{"compound": "AlMe2Cl adsorbed on GaN(10-10), with one OH on each top Ga and one H on each top N", "system": "undissociated, 1.01 molecules/nm²", "method": "HSE06-D3//r2SCAN+rVV10", "remark": "not checked against measurements; counts from the monomer, though the vapour can be largely dimers", "adsorption energy (negative if bound) [eV]": -1.99}